Calculated properties

In3AuPt2Gd3 (P-62m, no. 189) / r²SCAN / lowest optical phonon at the zone centre (negative if imaginary) 66.32 cm⁻¹
CuMg4O5 (I4/m, no. 87) / GGA-PBEsol (remark: doubtful) / formation energy -2.3 eV per atom
Sn2PTeSe3 (C2, no. 5) / vdW-DF-C09 / calculated band gap 0.0 eV
Zn4AuCdCa2 (Pm, no. 6) / r²SCAN / volume 20 Å³ per atom
ZrS2 (P63mc) / r2SCAN+rVV10 / hole mass (harmonic mean over directions) 0.829 m_e / shear modulus (Hill average) 22.45 GPa / Young's modulus (Hill average) 56.12 GPa / elastic constant C11 141.1 GPa / elastic constant C12 29.38 GPa
delafossite copper indium oxide (R-3m, no. 166), +4.5% shear strain between [1-100] and [11-20] / GGA-PBEsol (remark: doubtful) / hole mass (harmonic mean over directions) 1.971 m_e
K2TeCl4I2 (I4/m, no. 87) / GGA-PBEsol / elastic constant C13 8.97 GPa / elastic constant C33 18.77 GPa / elastic constant C44 6.43 GPa / Poisson's ratio (Hill average) 0.294 / longitudinal speed of sound in a polycrystal 2.148 km/s / transverse speed of sound in a polycrystal 1.160 km/s
SnCdAg2STe3 (Cc, no. 9) / DFT-LDA (remark: doubtful: it includes the strain energy of another functional's geometry) / formation energy -0.2 eV per atom
HgPbSe2 (P4/mmm, no. 123), on the lattice of PbHgTe2 / BEEF-vdW / calculated band gap 0.0 eV
ZnCuPdLa (R3m, no. 160) / r²SCAN / density of states within about 0.2 eV of the Fermi level 0.581 states/eV per atom / mean Fermi velocity 5.150 10⁵ m/s
TiW2Al5 (P4/mmm) / r²SCAN / formation energy -0.2 eV per atom
Pb3Sn2Si3 (Amm2, no. 38), +0.75% biaxial strain in the (001) plane / r²SCAN / lattice constant a 4.411 Å / lattice constant b 9.019 Å / lattice constant c 12.67 Å / density 6.217 g/cm³ / mean distance to the nearest neighbour 2.689 Å / shortest distance from Pb to its first shell of neighbours 2.662 Å
W2MoS4Se2 (P-3m1, no. 164) / rev-vdW-DF2 / density of states within about 0.2 eV of the Fermi level 0.392 states/eV per atom
BaCaHf2O6 (Pmm2) / vdW-DF-cx / mean electron effective mass 0.59 electron masses
CdNi6Ta (P4/mmm, no. 123), -2% biaxial strain in the (001) plane / GGA-PBEsol / reflectance at 589 nm 62.44 % / refractive index at 589 nm 2.818 / extinction coefficient at 589 nm 3.929 / refractive index at 193 nm 1.214 / extinction coefficient at 193 nm 1.992
Ti8AgAuIn6 (I4/mmm) / MACE-MPA-0 (machine-learned potential) / elastic constant C44 75.24 GPa / Poisson's ratio (Hill average) 0.295 / longitudinal speed of sound in a polycrystal 4.578 km/s / transverse speed of sound in a polycrystal 2.470 km/s / elastic Debye temperature 309.8 K